Crystal  Symmetry  System  Theory  Remark  Result
rhombohedral Ag₆Ca₃In₂Sr  R3m  -  DFT-PBEsol  -  compression modulus 59 GPa
orthorhombic Nb₂Pd₃  Immm  +3% uniaxial strain along [010]  DFT-PBEsol  -  DOS near E_F (about ±0.2 eV) 0.717 states/eV per atom; energy difference ΔE with respect to the unstrained lattice 7.648 meV/atom; uniaxial stress (+ tensile, − compressive) 5.355 GPa
tetragonal Hg₄SSe₂Te  I4̄2m  -  HISS  -  calculated minimum direct band gap 0.207 eV
MgO₃Si post-perovskite  Cmcm  +2.25% shear strain between [010] and [100]  HISS  -  wavenumber of the lowest-lying optical phonon at the Brillouin zone centre (negative if imaginary) 208.8 cm-1
tetragonal Ge₂LaNiSn  I4mm  -  DFT-r2SCAN  without LO-TO splitting  highest Γ-point phonon frequency 227 cm-1
monoclinic CrNaS₄Ti  Cm  at 10 GPa  DFT (LDA)  -  maximum atom-resolved spin moment 2.429 Bohr magnetons
trigonal Br₆InRbSn  P312  -  DFT-r2SCAN  -  V/N 39.2 A^3/atom
tetragonal NbTaTi  I4mm  -  DFT-PBEsol  -  product of resistivity and electron mean free path in the ab plane 4.377 10⁻¹⁶ Ω m²; (ρλ)_c 6.857 10⁻¹⁶ Ω m²
tetragonal Al₂BiP  I4̄2d  -  HLE17  -  calculated energy gap 1.34 eV
tetragonal Ag₂BGaS₄  I4̄  -  PET-OMAD-S (machine-learned potential)  -  V/N 18.3 A^3/atom
tetragonal AsNb  I4₁md  +2.4% biaxial strain in the (100) plane  BLYP  -  energy difference ΔE with respect to the unstrained lattice 13.47 meV/atom; mean in-plane stress σ_∥ (positive = tensile) 4.752 GPa
rhombohedral Cd₂Se₅Zn₃  R3m  on the lattice of Cd2Zn3S5  r2SCANh  -  calculated minimum direct band gap 2.151 eV